First-principles data

1. lanthanum(III) tungstate (space group C2/c): harmonic phonons in HSE06 (as a correction to r2SCAN's) mean phonon wavenumber at the HSE06 level 373 cm^-1, harmonic ZPVE at the HSE06 level 69.4 meV/atom, phonon ω_min over cell-doubling q (HSE06, < 0 if imaginary) 27 cm^-1, phonon ω_max (HSE06) 1000 cm^-1, rms vibrational amplitude of tungsten along a single axis at 0 K with the HSE06 hybrid functional 0.03096 Å
2. CsTe5Tl (space group Cmcm): DFT-HSE06 calculated band gap 0.70 eV
3. Ba8PPt3 (space group R-3m): DFT-r2SCAN incompressibility 15 GPa
4. BiCaLaO6Sr (space group Pc): DFT-HSE06 calculated band gap 4.00 eV